Calculated properties

PET-OMat-S (machine-learned potential) run on Hf2RhGa (space group Pmmm) (remark: without LO-TO splitting) finished: maximum zone-center phonon frequency (no LO-TO splitting) = 189 1/cm